Calculated properties

Calculations on SiSO (space group I2<sub>1</sub>2<sub>1</sub>2<sub>1</sub>, No. 24) with HSE06 yield an avg. distance from O to its 2 NNs of 1.632 angstrom. Calculations on CaRu2SO5 (space group Cm) with PBEsol yield an avg. distance from O to its 2 NNs of 1.939 angstrom and an avg. distance from S to its 2 NNs of 2.268 angstrom.